Computed values

r²SCAN run on InP (space group F-43m), copper on the indium site at the undissociated screw dislocation, Burgers vector 1/2⟨110⟩, line along ⟨110⟩, core structure: glide set, reconstructed with a double period, one defect per 16.7 Å of line finished: d_min(Cu–X) in bulk, X = any neighboring atom, charge state -2 = 2.31 angstrom, Löwdin charge of Cu in the bulk, charge state -2 = 0.76 e
r²SCAN run on ZnS (space group F-43m), Cu_Zn at the S core of the 30° Shockley partial dislocation, Burgers vector 1/6⟨112⟩, line along ⟨110⟩, glide plane (111), core structure: glide set, unreconstructed, one defect per 15.2 Å of line finished: d_min(Cu–X) in bulk, X = any neighboring atom, charge state -1 = 2.30 angstrom, Löwdin charge of Cu in the bulk, charge state -1 = 0.68 e